First-principles data

LAK run on RhPb2 [Fm-3m] finished: calculated bandgap energy = 0.0 eV [measured: RhPb2 (C16, I4/mcm): band gap = 0 eV (a metal, no gap)]
AK13 run on Hg2Zn3S4Se [R3m], on the lattice of Cd2Zn3S4Se finished: calculated bandgap energy = 1.5 eV
M05 run on AtCl3 [Cmc21] finished: calculated bandgap energy = 3.3 eV
DFT (LDA) run on BaSrGa4O8 [P-31m], on the lattice of BaSrAl4O8 finished: calculated bandgap energy = 3.1 eV
M05-2X run on CdMgO2 [P4/mmm] finished: calculated bandgap energy = 5.6 eV
HSE03 run on MgCdSeS [Pmm2], -0.75% biaxial strain in the (001) plane finished: calculated bandgap energy = 1.4 eV
DFT-HSE06 run on zinc aluminum telluride [P-42m] finished: calculated bandgap energy = 2.3 eV
MS2 run on Al4PAsSb2 [I-42m] finished: calculated bandgap energy = 1.1 eV
HISS+SOC run on Pt2BrCl5I2 [Cm] finished: calculated bandgap energy = 1.5 eV
HSE06+D3(BJ) run on Bi3SbSe3Te3 [R3m] finished: calculated bandgap energy = 0.7 eV
HSEsol run on SrCaLi [P4/nmm] finished: calculated bandgap energy = 0.0 eV
BEEF-vdW run on Hg2STe [P3m1], on the lattice of Cd2STe finished: calculated bandgap energy = 0.0 eV
DFT-PBEsol run on zinc-blende boron phosphide, +2% uniaxial strain along [110], other dimensions held finished: calculated bandgap energy = 1.0 eV [measured: unstrained BP (adamantine, F-43m): band gap = 2.0 eV (300 K)]
HSEsol run on Ca2TeCl2 [P-3m1], on the lattice of Sr2TeCl2 finished: calculated bandgap energy = 3.5 eV
DFT-r2SCAN run on potassium peroxide [C2/m] finished: calculated bandgap energy = 2.6 eV
DD-RSH-CAM run on SrO2 [Cmcm], -1% biaxial strain in the (001) plane finished: calculated bandgap energy = 7.2 eV
r2SCAN+D4 run on Ca2Mg3Cu [R-3m] finished: calculated bandgap energy = 0.0 eV
DFT-HSE06 run on PbHg2ZnS4 [Pmm2] finished: calculated bandgap energy = 1.3 eV
WC run on Cu2HgSiSeS2Te [Cm], -1.5% uniaxial strain along [100], other dimensions held finished: calculated bandgap energy = 0.2 eV
MGGAC run on Co2Ni3Ag [P4/mmm], +1.5% biaxial strain in the (001) plane finished: calculated bandgap energy = 0.0 eV
DFT-HSE06 run on Ca5MgSSe5 [Cm] finished: calculated bandgap energy = 3.2 eV
DFT-r2SCAN run on Zr3TiAu4Al4 [C2/m] finished: calculated bandgap energy = 0.0 eV
DD-r2SCANH run on Ag2CdSiSe3Te [Cm] finished: calculated bandgap energy = 1.4 eV
DFT-r2SCAN run on Cs2Pd3Se4 [Fmmm] finished: calculated bandgap energy = 1.2 eV